Formula & Symmetry & System & Functional & Remark & Calculated band gap [eV] & observed \\
\hline
InGa$_{2}$TeSe$_{2}$ & Cm & free-standing 2D crystal, 2-layer stack & PBE0@PBE & - & 2.4 & - \\
NiGe2 & Fm-3m & (110) surface, 10.0 Å film & r2SCAN meta-GGA & - & 0.0 & - \\
MoW$_{3}$Os$_{2}$Te$_{8}$ & P1 & - & r2SCAN+rVV10 & - & 0.5 & - \\
YGaF$_{6}$ & Fm-3m & - & HISS & - & 10.2 & - \\
WS$_{2}$ & R-3m & - & GFN1-xTB (tight binding) & - & 0.0 & WS2 (layer-type, P63/mmc): band gap = 1.35 eV \\
Cs4MgAsP & R3m & - & GW (G₀W₀@r2SCAN) & - & 1.4 & - \\
Au$_{4}$In$_{2}$SnSb & I4/mmm & (100) surface, 11.2 Å thick film & HSE06 hybrid DFT & - & 0.0 & - \\
In$_{3}$GaSe$_{3}$S & Pmc2$_{1}$ & free-standing 2D crystal, 1-layer & vdW-DF2 & - & 1.5 & - \\
CaLa$_{2}$Ir & - & film, in (11-20) orientation,, about 8 Å thick, orientation given in the ordered crystal's axes, with strontium in place of the outermost calcium & r2SCAN meta-GGA & - & 0.0 & - \\
Ti3MoGa2 & P4/mmm & (110) surface, 4.5 Å film & HSEsol & - & 0.0 & - \\
TaW2Mo8 & C2/m & - & HSE12s & - & 0.0 & - \\
MoPt$_{3}$Cu$_{2}$ & P4/mmm & (110) surface, 11.7 Å thick film & HISS & - & 0.0 & - \\
Ti$_{3}$In & Pm-3m & - & HSE06 hybrid DFT & - & 0.0 & - \\
HfO$_{2}$ & C2/m & - & HSE06 hybrid DFT & - & 6.2 & HfO2 (monoclinic, P21/c): band gap = 6.0 eV (approximate) \\
Y6Al2O & Fm-3m & (111) surface, 10.9 Å film & HISS & - & 0.0 & - \\
In2Te & C2/m & (001) surface, 12.4 Å film & HSE06 hybrid DFT & - & 0.0 & - \\
Ag$_{2}$Zn$_{4}$AlGaO$_{8}$ & Amm2 & - & DFT (PBEsol) & doubtful: it relaxed to a cell whose proportions differ from the given one's by over 8% & 0.1 & - \\
Lu$_{2}$ZrO$_{5}$ & Cmcm & (110) surface, 7.6 Å thick film & r2SCAN meta-GGA & - & 4.1 & - \\
Cs4TeHI & I4mm & (100) surface, 5.6 Å film & HSEsol & - & 2.6 & - \\
Sc2CrCo3 & C2/m & - & DFT (PBEsol) & - & 0.0 & - \\
Mg$_{2}$CdZnSe$_{4}$ & I-42m & (100) surface, 5.9 Å thick film & HSE06 hybrid DFT & - & 1.7 & - \\
ScPd$_{2}$Sn & P6$_{3}$/mmc & - & r2SCAN meta-GGA & - & 0.0 & ScPd2Sn (BiF3 type, Fm-3m): band gap = 0 eV (a metal, no gap) \\
BaCaCdAsBi & Cmc2$_{1}$ & (100) surface, 9.1 Å thick film & DFT (PBEsol) & - & 0.5 & - \\
Ti$_{3}$CoSi$_{2}$ & Pnnm & (001) surface, 11.2 Å thick film & HSE06 hybrid DFT & - & 0.0 & - \\